First-principles data

1. clean (-111) face of ZrO2 in the monoclinic phase, surface O atom (bonded to 2 Zr, and to Zr of the adsorbate; 0.1 Å above the adsorbate-free surface's top heavy atom) beside intact adsorbed Zr(NMe2)4, coverage 0.75 per nm²: r2SCAN ΔSCF on r2SCAN+rVV10 geometries (remark: its lab check passed, but had no case like this; at best metastable, as a reacted form is lower) BE(O 1s) relative to E_vac of the surface prior to adsorption (single-line experimental calibration) 534.54 eV, O 1s chemical shift referenced to the substrate's own O 1s line -0.61 eV, O 1s BE shift from the substrate line (initial-state part only) -0.61 eV, final-state (screening) contribution to the O 1s binding energy shift from the substrate line 0.00 eV
2. hydroxyl-covered wurtzite-type ZnO(0001) bearing 5.6 bridge-bonded OH groups per square nanometer, surface O atom (bonded to H and 2 Zn; accepting an H bond from O; 0.2 Å above the adsorbate-free surface's top heavy atom) beside the adsorbed product of the step O-H* + SnMe(NMe2)3 → O-SnMe(NMe2)2* + HNMe2, coverage 0.92 per nm²: r2SCAN ΔSCF on r2SCAN+rVV10 geometries (remark: its lab check passed, but had no case like this; the slab has an unscreened polarization field; the slab's own field lowers the top's lines by roughly 0.2 eV against the substrate's; the product may have lower forms) BE(O 1s) relative to E_vac of the surface prior to adsorption (single-line experimental calibration) 534.53 eV, O 1s chemical shift referenced to the substrate's own O 1s line 1.26 eV, O 1s BE shift from the substrate line (initial-state part only) 0.27 eV
3. clean (10-10)-oriented GaN surface, O atom (in C6O5W; bonded to C, and to Ga of the surface; O-C 1.19 Å, O-surface Ga 2.14 Å) of reacted W(CO)6 (split into C6O5W (on Ga and N) and O (on Ga)), coverage 1.01 per nm²: HSE06 ΔSCF on r2SCAN+rVV10 geometries (remark: its lab check passed, but had no case like this; other products may be lower) BE(O 1s) relative to E_vac of the surface prior to adsorption (single-line experimental calibration) 537.72 eV
4. La2O3(0001) (hexagonal, hydroxylated, 10.0 OH/nm²), surface O atom (bonded to H and 2 La; 0.1 Å above the adsorbate-free surface's top heavy atom) beside the adsorbed product of the step O-Zr(NEtMe)3* + H2O → O-Zr(NEtMe)2(OH)* + HNEtMe (earlier: Zr(NEtMe)4 binds at O-H and loses NEtMe as HNEtMe), coverage 0.83 per nm²: r2SCAN ΔSCF on r2SCAN+rVV10 geometries (remark: its lab check passed, but had no case like this; one of several forms of this termination; the surface is metastable, as it has a lower form; the product may have lower forms; a little less sure, as it converged slowly) BE(O 1s) relative to E_vac of the surface prior to adsorption (single-line experimental calibration) 534.40 eV
5. α-cristobalite SiO2(101) with 4.9 single silanols per nm², O atom (in C5H5O3Ru; bonded to 2 O) of the adsorbed product of the step O-Ru(C5H5)* + O3 → O-Ru(C5H5O3)* (earlier: RuCp2 binds at O-H and loses Cp as CpH), coverage 0.61 per nm²: HSE06 ΔSCF on r2SCAN+rVV10 geometries (remark: its lab check passed, but had no case like this; the product may have lower forms; less sure, as electrons probably drifted into a level that the hole pulls down) BE(O 1s) relative to E_vac of the surface prior to adsorption (single-line experimental calibration) 540.48 eV, O 1s chemical shift referenced to the substrate's own O 1s line 2.53 eV
6. bare (101) surface of anatase TiO2, O atom (bonded to C, and to Ti of the surface) of intact adsorbed CoCp(CO)2, coverage 0.86 per nm²: r2SCAN ΔSCF on r2SCAN+rVV10 geometries (remark: its lab check passed, but had no case like this) BE(O 1s) relative to E_vac of the surface prior to adsorption (single-line experimental calibration) 538.91 eV, O 1s chemical shift referenced to the substrate's own O 1s line 3.33 eV, O 1s BE shift from the substrate line (initial-state part only) 2.05 eV, final-state (screening) contribution to the O 1s binding energy shift from the substrate line 1.28 eV
7. amorphous HfO2 with 6.7 OH groups/nm², surface O atom (bonded to H and Hf, and to Hf of the adsorbate; donating an H bond to O; 2.7 Å below the adsorbate-free surface's top heavy atom) beside the adsorbed product of the step O-H* + O-HfCl3* → (O)2HfCl2* + HCl (earlier: HfCl4 binds at O-H and loses Cl as HCl), coverage 0.84 per nm²: r2SCAN ΔSCF on r2SCAN+rVV10 geometries (remark: its lab check passed, but had no case like this; one small patch, and a learned potential made the glass; the product may have lower forms) BE(O 1s) relative to E_vac of the surface prior to adsorption (single-line experimental calibration) 535.58 eV, O 1s chemical shift referenced to the substrate's own O 1s line 1.23 eV, O 1s BE shift from the substrate line (initial-state part only) 0.42 eV, final-state (screening) contribution to the O 1s binding energy shift from the substrate line 0.81 eV
8. bare Ir(111), O atom (bonded to 3 Ir of the surface; one of 2 alike) of the adsorbed product of the step O2 → O* + O* (O2 dissociates at its O-O bond), coverage 0.98 per nm²: r2SCAN ΔSCF on r2SCAN+rVV10 geometries (remark: the product may have lower forms) O 1s core-level binding energy relative to E_F (calibrated against one experimental peak) 530.08 eV
9. hydroxylated α-Al2O3(0001), with 15.3 bridging OH per nm², O atom (in CH3AlClO3; bonded to O and Al; accepting an H bond from O) of the adsorbed product of the step O-AlMeCl* + O3 → O-AlCl(OOOMe)* (earlier: AlMe2Cl monomer binds at O-H and loses Me as CH4), coverage 0.73 per nm²: r2SCAN ΔSCF on r2SCAN+rVV10 geometries (remark: its lab check passed, but had no case like this; the product may have lower forms; less sure, as electrons probably drifted into a level that the hole pulls down) BE(O 1s) relative to E_vac of the surface prior to adsorption (single-line experimental calibration) 536.10 eV, O 1s chemical shift referenced to the substrate's own O 1s line 1.86 eV, final-state (screening) contribution to the O 1s binding energy shift from the substrate line 0.14 eV
10. Cl/Si0.5Ge0.5(100)-(2×1) with two Cl per dimer, one on each atom, O atom (in Cl2MoO2; bonded to Mo, and to Si of the surface) of reacted MoO2Cl2 (turned into Cl3MoO2 (with Cl from the slab, on Si)), coverage 0.82 per nm²: HSE06 ΔSCF on r2SCAN+rVV10 geometries (remark: its lab check passed, but had no case like this; one random arrangement of the alloy; other products may be lower; less sure, as electrons probably drifted into a level that the hole pulls down) BE(O 1s) relative to E_vac of the surface prior to adsorption (single-line experimental calibration) 536.84 eV
11. distorted, bare (100) slab of cubic TaN, O atom (bonded to C, and to Ta of the surface; O-C 1.20 Å, O-surface Ta 2.28 Å; one of 2 alike) of intact adsorbed W(CO)6, coverage 0.65 per nm²: PBEsol ΔSCF on r2SCAN+rVV10 geometries (remark: its lab check passed, but had no case like this; the thin slab distorts; the surface is metastable, as it has a lower form; a lower magnetic state wasn't used; the slab is probably too thin, so it may be 0.4 eV off) O 1s core-level binding energy relative to E_F (calibrated against one experimental peak) 532.83 eV
12. bare β-Ga2O3 (010) surface, O atom (bonded to C; O-C 1.14 Å; one of 3 alike) of intact adsorbed Mo(CO)6, coverage 0.73 per nm²: PBEsol ΔSCF on r2SCAN+rVV10 geometries (remark: its lab check passed, but had no case like this; the surface is metastable, as it has a lower form) BE(O 1s) relative to E_vac of the surface prior to adsorption (single-line experimental calibration) 539.53 eV, O 1s chemical shift referenced to the substrate's own O 1s line 3.11 eV
13. Ge(100)-(2×1), with one OH and one H on each dimer, and every OH on the same side of the row, surface O atom (bonded to H and Ge, and to Zr of the adsorbate; 0.1 Å above the adsorbate-free surface's top heavy atom) beside reacted ZrCl4 (split into Cl3HOZr (with OH from the slab, on O) and Cl (on Ge)), coverage 0.78 per nm²: PBEsol ΔSCF on r2SCAN+rVV10 geometries (remark: its lab check passed, but had no case like this; other products may be lower) BE(O 1s) relative to E_vac of the surface prior to adsorption (single-line experimental calibration) 536.93 eV
14. hydroxylated cubic bixbyite In2O3(111) (3.4 bridging OH/nm²), O atom (in CH4InO; bonded to H and In; accepting an H bond from O) of the adsorbed product of the step O-InMe2* + H2O → O-InMe(OH)* + CH4 (earlier: InMe3 binds at O-H and loses Me as CH4), coverage 0.56 per nm²: PBEsol ΔSCF on r2SCAN+rVV10 geometries (remark: its lab check passed, but had no case like this; the product may have lower forms) BE(O 1s) relative to E_vac of the surface prior to adsorption (single-line experimental calibration) 535.90 eV, O 1s chemical shift referenced to the substrate's own O 1s line 1.84 eV
15. (0001) surface of AlN with three fluorine atoms for every four outermost aluminum atoms, O atom (bonded to 2 H, and to Al of the surface; donating 2 H bonds to F) of intact adsorbed H2O, coverage 1.00 per nm²: r2SCAN ΔSCF on r2SCAN+rVV10 geometries (remark: its lab check passed, but had no case like this; the slab has an unscreened polarization field; the slab's own field lowers the top's lines by roughly 0.55 eV against the substrate's; a bond of the surface opens) BE(O 1s) relative to E_vac of the surface prior to adsorption (single-line experimental calibration) 540.54 eV
16. amorphous Si2N2O with 1.7 NH2, 3.4 OH and 3.4 NH per nm², O atom (bonded to Si of the surface) of reacted O2 (split into O (on N) and O (on Si)), coverage 0.85 per nm²: HSE06 ΔSCF on r2SCAN+rVV10 geometries (remark: its lab check passed, but had no case like this; one small patch, and a learned potential made the glass; the surface is metastable, as it has a lower form; other products may be lower; less sure, as electrons probably drifted into a level that the hole pulls down) BE(O 1s) relative to E_vac of the surface prior to adsorption (single-line experimental calibration) 534.65 eV, O 1s chemical shift referenced to the substrate's own O 1s line -1.66 eV
17. Si(100)-(2×1) with two Cl atoms per dimer, one at each end, O atom (in C4H12O4Ti; bonded to C and Ti; O-C 1.40 Å, O-Ti 1.77 Å) of reacted Ti(OMe)4 (turned into C4H12ClO4Ti (with Cl from the slab, on Si)), coverage 0.85 per nm²: r2SCAN ΔSCF on r2SCAN+rVV10 geometries (remark: its lab check passed, but had no case like this; other products may be lower) BE(O 1s) relative to E_vac of the surface prior to adsorption (single-line experimental calibration) 537.06 eV
18. β-Si3N4(10-10) with 4.5 NH2 and 4.5 NH per nm², O atom (in C5H7O2, which has no bond to the surface; bonded to C; accepting 3 H bonds from N; one of 2 alike) of reacted acetylacetone (enol) (split into C5H7O2 (with no bond to the surface) and H (on N)), coverage 0.76 per nm²: PBEsol ΔSCF on r2SCAN+rVV10 geometries (remark: its lab check passed, but had no case like this; other products may be lower) BE(O 1s) relative to E_vac of the surface prior to adsorption (single-line experimental calibration) 534.98 eV